Q: What does DD-r2SCAN give for a V_O-C_O pair in alpha-Al2O3 (R-3c) (total magnetic moment 1 μB for q = -1 and 0 μB for q = -2, metastable configuration at q = -2)?
A: The transition level above valence band (-1/-2) is 6.69 eV and the transition level below conduction band (-1/-2) is 3.46 eV.

Task: estimate the DFT (r2SCAN) result for a V_Si-C_Si pair in 4H-SiC (P63mc) (hexagonal and quasi-cubic Si sites, net spin 0 μB at charge 0 and 1 μB at charge -1, metastable configuration at charge -1) (remark: the spin is unsure; may be a broken-symmetry spin state; this method missed its lab check).
Answer: transition level above valence band (0/-1) 1.17 eV and transition level below conduction band (0/-1) 1.44 eV

Task: estimate the DFT (r2SCAN) result for a V_O-W_Hf pair in m-HfO2 (at the O site with 4 Hf neighbors (average distance 2.20 Å), spin moment 1 μB in the +1 charge state and 2 μB in the 0 charge state) (remark: this method missed its lab check).
Answer: transition level above valence band (+1/0) 3.03 eV and transition level below conduction band (+1/0) 1.55 eV

Task: estimate the DFT (r2SCAN) result for Fe on Ga's site next to Sn on Ga's site in wurtzite GaN (P63mc) (in its lowest form at each charge) (remark: its two charges lie on unlike sites or axes; not checked against measurements).
Answer: transition level above valence band (+1/0) 1.97 eV, pressure coefficient of the transition level's height above the valence band (+1/0) 9 meV/GPa and pressure coefficient of the transition level's depth below the conduction band (+1/0) 26 meV/GPa

Task: estimate the DD-RSH-CAM result for the point defect Rh_Zr in hafnium zirconium oxide HfZrO4 (Cmmm) (remark: less sure for a partly filled d or f shell).
Answer: transition level above valence band (-2/-3) 5.02 eV and transition level below conduction band (-2/-3) 1.50 eV